Computed values

We ran r2SCAN meta-GGA on a ruthenium atom occupying an iridium lattice site in half-Heusler ZrIrAs [F-43m] (1 in every 8 substituted) and found that its unit-cell parameter a is 6.119 Å, its mean distance between the dopant and its 8 nearest neighbours is 2.624 Å and its atomic volume change ΔΩ/Ω_0 is -0.213 %.
We ran DFT (PBEsol) on L12 TiRh3 and found that its density of states within about 0.4 eV of the Fermi energy is 0.887 states/eV per atom.
We ran HSE06 hybrid DFT on a vanadium atom occupying a molybdenum lattice site in beta-HfMo2O8 [C2/c] (1 in every 8 substituted) and found that its computed maximum gap around the Fermi energy is 2.216 eV, its computed HOMO-LUMO gap is 2.216 eV, its net spin magnetic moment per cell is 1 Bohr magnetons and its maximum spin magnetic moment on a single atom is 0.802 Bohr magnetons.
When a neutral Ca vacancy (12-fold site) in Ca3Ag2Al9 [C2/m] (28-atom cell, from the pure elements) is calculated with r2SCAN meta-GGA, the defect formation enthalpy ΔH_f is 2.72 eV.
We ran HSE06 hybrid DFT on a neutral Li vacancy (site 1 of 3) in Li3VOF5 [P1] (30-atom cell, from the pure elements) (remark: doubtful: it includes the strain energy of another functional's geometry) and found that its defect formation enthalpy ΔH_f is 5.29 eV.
We ran DFT (PBEsol) on Pb4Hf3TiO12 [Pm] and found that its enthalpy of formation is -2.52 eV/atom.
When the (101) surface of Ag9Cu [P4/mmm] (8.5 Å film) is calculated with DFT (PBEsol), the E_surf is 1.25 J/m².
We ran MACE-MPA-0 (machine-learned potential) on Au3Sn3Bi2Sb [P1] and found that its transverse acoustic velocity v_T in polycrystalline form is 0.920 km s⁻¹ and its θ_D from the mean sound velocity is 103.4 K.
When Cr2Hf2C3 [P-1] is calculated with r2SCAN meta-GGA, the density of states within about 0.4 eV of the Fermi energy is 0.538 states/eV per atom.
We ran r2SCAN meta-GGA on Cs4Cu2SbBi [Amm2] and found that its unit-cell parameter a is 7.080 Å, its b-axis length is 11.87 Å and its c is 7.917 Å.
When a neutral vacant tin site in CdAl2SnO6 [R3] (40-atom supercell) is calculated with DFT-LDA, the net spin magnetic moment per cell is 4 Bohr magnetons and the maximum spin magnetic moment on a single atom is 0.337 Bohr magnetons.
When a boron atom occupying a silicon lattice site in Cu2ZnSiSe2Te2 [C2] (1 in every 4 substituted) is calculated with HSE06 hybrid DFT (remark: doubtful: it includes the strain energy of another functional's geometry), the energy of substitution is 1.63 eV.